Relaxed structures from a DFT study of the ligand transfer Cl* + SiI(CH3)3 → I* + SiCl(CH3)3, which hands I to a top Cu atom (originally bonded to 3 Cl) on CuCl(110)

They can include metastable forms and reference structures, such as a clean host or a free molecule. Learned potentials proposed many of the starting structures, and made any amorphous part.

A slab (C3Cl40Cu40H9ISi), relaxed in r2SCAN+rVV10 with the first 32 atoms held:
94
Lattice="13.0353 0 0 -4.3451 12.2898 0 0 0 27.5" pbc="T T F"
Cl 12.092 0.632 6
Cl 7.573 3.756 6.148
Cl -0.889 9.803 6.06
Cl 0.627 3.82 6.333
Cl 3.107 6.953 6.313
Cl 5.099 0.715 6.448
Cl 9.608 7.147 6.45
Cl 5.309 10.296 6.463
Cu 8.016 5.711 7.099
Cu 1.366 5.764 7.077
Cu 10.294 0.225 7.222
Cu 11.758 2.483 7.181
Cu 5.871 2.699 7.224
Cu 3.611 8.974 7.188
Cu -2.691 9.455 7.328
Cu -1.094 11.67 7.266
Cu 2.145 3.43 7.918
Cu 6.045 8.844 7.964
Cu 6.531 0.424 8.143
Cu -1.965 7.074 8.071
Cl 1.945 0.923 8.221
Cl 4.275 4.064 8.2
Cu 4.342 6.754 8.201
Cu 12.612 0.35 8.257
Cu 8.169 3.28 8.26
Cl 10.572 4.003 8.264
Cu -0.366 9.421 8.283
Cl 8.449 10.142 8.255
Cl 1.986 10.181 8.281
Cl 8.697 0.835 8.622
Cl 6.624 6.789 8.587
Cl 0.17 7.002 8.607
Cu 11.819 2.805 9.718
Cu 5.515 2.925 9.736
Cu 3.302 9.007 9.711
Cu -3.214 9.331 9.863
Cu -1.251 12.178 9.865
Cl 0.992 3.744 10.053
Cl 5.437 9.904 10.132
Cl 5.318 0.701 10.207
Cl 9.846 6.971 10.176
Cl 3.266 6.813 10.285
Cl 11.874 0.639 10.383
Cl 7.574 3.814 10.37
Cl -1.057 9.957 10.389
Cu 1.107 5.943 10.701
Cu 5.311 12.1 10.717
Cu 7.855 6.082 10.819
Cl 2.222 0.818 11.936
Cl 4.412 3.715 11.915
Cl 11.004 3.886 11.866
Cl 2.278 9.915 11.881
Cl 8.642 9.964 11.964
Cu 2.132 3.743 12.071
Cl 6.328 6.999 12.248
Cl -0.184 7.073 12.217
Cu 6.288 9.48 12.194
Cu 1.776 12.157 12.229
Cl 8.423 0.837 12.28
Cu 10.476 6.248 12.269
Cu 8.865 3.983 12.41
Cu 0.153 0.251 12.459
Cu 3.94 5.826 12.453
Cu 0.151 9.576 12.518
Cu 3.95 9.388 13.25
Cu 5.352 11.604 13.246
Cu -0.627 11.913 13.233
Cu -0.751 2.573 13.267
Cu 1.514 5.916 13.251
Cu 8.164 6.291 13.34
Cu 9.705 8.539 13.256
Cl 11.667 0.601 14.031
Cu 5.373 3.143 13.995
Cl 0.936 3.849 13.997
Cl 3.193 7.216 14.026
Cl -1.417 9.961 14.041
Cl 5.395 0.829 14.126
Cl 7.494 4.073 14.119
Cl 5.769 9.775 14.449
Cl 10.026 6.76 14.504
H 2.551 1.066 14.994
H 1.125 1.63 15.866
C 2.09 1.136 15.982
I 4.141 4.08 16.044
H 1.916 0.116 16.34
H 5.228 0.669 16.918
Si 3.181 2.031 17.188
C 4.63 1.022 17.758
H 4.261 0.147 18.304
H 1.416 3.394 18.26
H 5.274 1.595 18.427
C 2.21 2.733 18.61
H 1.746 1.914 19.167
H 2.846 3.292 19.298

A slab (C3Cl40Cu40H9ISi), relaxed in r2SCAN+rVV10 with the first 32 atoms held:
94
Lattice="13.0353 0 0 -4.3451 12.2898 0 0 0 27.5" pbc="T T F"
Cl 12.092 0.632 6
Cl 7.573 3.756 6.148
Cl -0.889 9.803 6.06
Cl 0.627 3.82 6.333
Cl 3.107 6.953 6.313
Cl 5.099 0.715 6.448
Cl 9.608 7.147 6.45
Cl 5.309 10.296 6.463
Cu 8.016 5.711 7.099
Cu 1.366 5.764 7.077
Cu 10.294 0.225 7.222
Cu 11.758 2.483 7.181
Cu 5.871 2.699 7.224
Cu 3.611 8.974 7.188
Cu -2.691 9.455 7.328
Cu -1.094 11.67 7.266
Cu 2.145 3.43 7.918
Cu 6.045 8.844 7.964
Cu 6.531 0.424 8.143
Cu -1.965 7.074 8.071
Cl 1.945 0.923 8.221
Cl 4.275 4.064 8.2
Cu 4.342 6.754 8.201
Cu 12.612 0.35 8.257
Cu 8.169 3.28 8.26
Cl 10.572 4.003 8.264
Cu -0.366 9.421 8.283
Cl 8.449 10.142 8.255
Cl 1.986 10.181 8.281
Cl 8.697 0.835 8.622
Cl 6.624 6.789 8.587
Cl 0.17 7.002 8.607
Cu 11.826 2.804 9.715
Cu 5.49 2.91 9.739
Cu 3.3 9.01 9.716
Cu -3.225 9.325 9.866
Cu -1.232 12.195 9.866
Cl 0.998 3.742 10.047
Cl 5.433 9.898 10.138
Cl 5.324 0.695 10.221
Cl 9.85 6.971 10.177
Cl 3.261 6.813 10.282
Cl 11.854 0.635 10.374
Cl 7.562 3.82 10.361
Cl -1.069 9.963 10.385
Cu 1.104 5.927 10.718
Cu 5.287 12.1 10.715
Cu 7.855 6.089 10.807
Cl 2.198 0.83 11.928
Cl 4.405 3.699 11.923
Cl 11.054 3.892 11.865
Cl 2.262 9.935 11.875
Cl 8.625 9.955 11.966
Cu 2.102 3.651 12.075
Cl -0.17 7.072 12.23
Cu 6.273 9.465 12.206
Cl 8.395 0.831 12.278
Cu 8.897 4.003 12.33
Cu 10.504 6.258 12.263
Cl 6.33 6.986 12.251
Cu 1.732 12.168 12.293
Cu 0.133 0.237 12.443
Cu 3.87 5.793 12.435
Cu 0.136 9.632 12.517
Cu 3.924 9.378 13.24
Cu 5.341 11.609 13.239
Cu -0.741 2.558 13.272
Cu 1.463 5.824 13.262
Cu 8.185 6.296 13.322
Cu 9.714 8.543 13.259
Cu -0.671 11.957 13.275
Cl 11.649 0.584 14.018
Cu 5.46 3.209 13.975
Cl 0.979 3.763 14.049
Cl 3.143 7.204 13.993
Cl -1.442 9.977 14.033
Cl 7.584 4.022 14.092
Cl 5.337 0.868 14.164
Cl 10.045 6.754 14.5
Cl 5.728 9.778 14.456
H 5.962 6.906 15.238
H 7.286 6.021 16.022
I 4.103 3.917 16.052
C 6.415 6.653 16.197
H 6.752 7.583 16.666
H 3.319 7.363 16.935
Si 5.199 5.813 17.316
C 3.794 6.922 17.812
H 3.035 6.382 18.38
H 4.177 7.733 18.438
H 6.794 4.309 18.452
C 6.03 5.017 18.776
H 5.315 4.486 19.405
H 6.515 5.786 19.384

A slab (C3Cl40Cu40H9ISi), relaxed in r2SCAN+rVV10 with the first 32 atoms held:
94
Lattice="13.0353 0 0 -4.3451 12.2898 0 0 0 27.5" pbc="T T F"
Cl 12.092 0.632 6
Cl 7.573 3.756 6.148
Cl -0.889 9.803 6.06
Cl 0.627 3.82 6.333
Cl 3.107 6.953 6.313
Cl 5.099 0.715 6.448
Cl 9.608 7.147 6.45
Cl 5.309 10.296 6.463
Cu 8.016 5.711 7.099
Cu 1.366 5.764 7.077
Cu 10.294 0.225 7.222
Cu 11.758 2.483 7.181
Cu 5.871 2.699 7.224
Cu 3.611 8.974 7.188
Cu -2.691 9.455 7.328
Cu -1.094 11.67 7.266
Cu 2.145 3.43 7.918
Cu 6.045 8.844 7.964
Cu 6.531 0.424 8.143
Cu -1.965 7.074 8.071
Cl 1.945 0.923 8.221
Cl 4.275 4.064 8.2
Cu 4.342 6.754 8.201
Cu 12.612 0.35 8.257
Cu 8.169 3.28 8.26
Cl 10.572 4.003 8.264
Cu -0.366 9.421 8.283
Cl 8.449 10.142 8.255
Cl 1.986 10.181 8.281
Cl 8.697 0.835 8.622
Cl 6.624 6.789 8.587
Cl 0.17 7.002 8.607
Cu 11.823 2.806 9.717
Cu 5.516 2.923 9.734
Cu 3.304 9.001 9.707
Cu -3.213 9.329 9.861
Cu -1.245 12.184 9.866
Cl 0.991 3.745 10.054
Cl 5.437 9.903 10.131
Cl 5.321 0.701 10.213
Cl 9.845 6.971 10.177
Cl 3.266 6.81 10.285
Cl 11.869 0.639 10.382
Cl 7.575 3.813 10.371
Cl -1.058 9.96 10.387
Cu 1.106 5.942 10.703
Cu 5.307 12.099 10.718
Cu 7.853 6.08 10.818
Cl 2.215 0.824 11.934
Cl 4.407 3.715 11.912
Cl 11.003 3.889 11.864
Cl 2.281 9.905 11.878
Cl 8.642 9.966 11.961
Cu 2.128 3.736 12.075
Cl 6.326 6.998 12.247
Cl -0.183 7.075 12.217
Cu 6.286 9.478 12.194
Cu 1.771 12.137 12.237
Cl 8.418 0.83 12.283
Cu 10.481 6.254 12.27
Cu 8.867 3.991 12.412
Cu 0.144 0.253 12.456
Cu 3.935 5.823 12.459
Cu 0.154 9.592 12.521
Cu 5.354 11.601 13.247
Cu -0.632 11.923 13.23
Cu -0.767 2.574 13.268
Cu 1.508 5.911 13.252
Cu 8.166 6.299 13.339
Cu 9.702 8.538 13.253
Cu 3.95 9.378 13.253
Cl 11.665 0.599 14.035
Cu 5.371 3.148 13.994
Cl 0.927 3.845 13.998
Cl 3.188 7.213 14.03
Cl -1.423 9.968 14.034
Cl 5.392 0.835 14.123
Cl 7.492 4.076 14.117
Cl 5.771 9.771 14.45
Cl 10.029 6.763 14.505
H 2.556 1.091 14.985
H 1.127 1.629 15.867
C 2.098 1.143 15.975
I 4.14 4.089 16.044
H 1.935 0.118 16.322
H 5.298 0.778 16.936
Si 3.182 2.04 17.186
C 4.636 1.04 17.761
H 4.274 0.112 18.214
H 1.4 3.383 18.256
H 5.213 1.581 18.512
C 2.205 2.736 18.607
H 1.756 1.916 19.174
H 2.837 3.31 19.286

A slab (Cl39Cu40I), relaxed in r2SCAN+rVV10 with the first 32 atoms held:
80
Lattice="13.0353 0 0 -4.3451 12.2898 0 0 0 27.5" pbc="T T F"
Cl 12.092 0.632 6
Cl 7.573 3.756 6.148
Cl -0.889 9.803 6.06
Cl 0.627 3.82 6.333
Cl 3.107 6.953 6.313
Cl 5.099 0.715 6.448
Cl 9.608 7.147 6.45
Cl 5.309 10.296 6.463
Cu 8.016 5.711 7.099
Cu 1.366 5.764 7.077
Cu 10.294 0.225 7.222
Cu 11.758 2.483 7.181
Cu 5.871 2.699 7.224
Cu 3.611 8.974 7.188
Cu -2.691 9.455 7.328
Cu -1.094 11.67 7.266
Cu 2.145 3.43 7.918
Cu 6.045 8.844 7.964
Cu 6.531 0.424 8.143
Cu -1.965 7.074 8.071
Cl 1.945 0.923 8.221
Cl 4.275 4.064 8.2
Cu 4.342 6.754 8.201
Cu 12.612 0.35 8.257
Cu 8.169 3.28 8.26
Cl 10.572 4.003 8.264
Cu -0.366 9.421 8.283
Cl 8.449 10.142 8.255
Cl 1.986 10.181 8.281
Cl 8.697 0.835 8.622
Cl 6.624 6.789 8.587
Cl 0.17 7.002 8.607
Cu 11.771 2.813 9.739
Cu 3.223 8.931 9.704
Cu 5.413 2.84 9.758
Cu -1.235 12.082 9.803
Cu -3.165 9.428 9.865
Cl 0.922 3.754 9.995
Cl 5.383 9.947 10.086
Cl 5.341 0.622 10.25
Cl 9.915 7.004 10.187
Cl 3.321 6.789 10.311
Cl 11.821 0.651 10.366
Cl 7.54 3.804 10.379
Cl -0.988 9.898 10.431
Cu 1.202 5.952 10.653
Cu 7.905 6.063 10.678
Cu 5.229 12.116 10.744
Cl 4.158 3.747 11.702
Cl 2.187 0.783 11.852
Cl 8.645 10.024 11.941
Cu 1.759 3.339 12.03
Cl 10.99 3.881 11.972
Cl 2.421 9.847 12.007
Cl 6.445 7.118 12.115
Cu 10.659 6.296 12.245
Cu 6.199 9.671 12.15
Cl 8.348 0.869 12.298
Cl -0.029 7.004 12.279
Cu 1.771 12.072 12.34
Cu 0.078 0.276 12.386
Cu 8.791 4.164 12.382
Cu 0.308 9.683 12.601
Cu -0.519 2.691 13.221
Cu 5.182 5.34 13.214
Cu 1.514 5.658 13.188
Cu 8.328 6.547 13.185
Cu 9.825 8.655 13.208
Cu -0.699 11.959 13.207
Cu 5.401 2.873 13.323
Cu 3.915 8.714 13.33
Cu 5.55 11.895 13.265
Cl 3.449 6.622 13.987
Cl -1.359 9.967 14.017
Cl 11.761 0.733 14.081
Cl 5.281 0.829 14.194
Cl 1.278 3.641 14.196
Cl 5.569 9.895 14.297
I 7.271 4.223 14.415
Cl 10.141 6.844 14.455
